DFT results

At the r²SCAN level, a dangling bond on a Ga atom bonded to three N, with Br added, near the interface of SiO<sub>2</sub> on the polar orientations of GaN (at a depth of 0.7 Å in GaN, measured from interface 1 between its Ga face (0001) and SiO<sub>2</sub>) (remark: one site in one model; one charge is only metastable; a lower structure may be missing; the passivant also bonds to other atoms; the passivant doesn't stay bonded at the defect; the defect moves or rebonds away from this site; a nearby site is lower; a lower state of another sort isn't counted; the same calculation in HSE06 missed its lab check) shows a thermodynamic charge transition level ε(+1/0) referenced to the GaN valence band maximum of -0.02 eV.